Simulation summary

According to DFT (r2SCAN), Sr4Al5Ga (Amm2) has a ρ of 3.070 g/cm³, an average distance from each atom to its closest neighbor of 2.927 angstrom, an a of 4.454 angstrom, a cell parameter along the b axis of 4.878 angstrom, a unit-cell parameter c of 27.64 angstrom and an average distance from Ga to its 2 nearest neighbors of 2.536 angstrom.
According to PET-MAD-S 1.6 (machine-learned potential), Ga6S6TeSe2 (#12) (remark: doubtful: it includes the strain energy of another functional's geometry) has a ΔHf of -0.57 eV per atom.